Computed values

| Formula | Symmetry | System | Theory | Remark | Result |
|---|---|---|---|---|---|
| ZrTi3Cu2 | P4mm | (001) surface, ending in Cu over Zr | DFT (r2SCAN) | - | vacuum work function 3.95 eV |
| Ca2 O8 Sr1 V2 | R-3 | (0001) facet, terminated by Ca over 3 O | DFT (r2SCAN) | - | surface relaxation Δz of the outer Ca atoms (relative to the slab center, outward positive) -0.23 Å |
| orthorhombic CuNb2O6 | - | (001) facet, terminated by O over O and O | DFT (r2SCAN) | - | sphere-integrated magnetisation of the outermost copper atoms 0.67 μB |
| ZnxSn1−xS (x = 0.933) | F-43m | random alloy | hybrid DFT (HSE06) | The cell didn't keep the structure that is given, since its atoms moved up to 1.4 Å from their sites and the atoms of one kind of site moved 0.31 Å together, so its values are those of a distorted form | computed band gap 1.74 eV |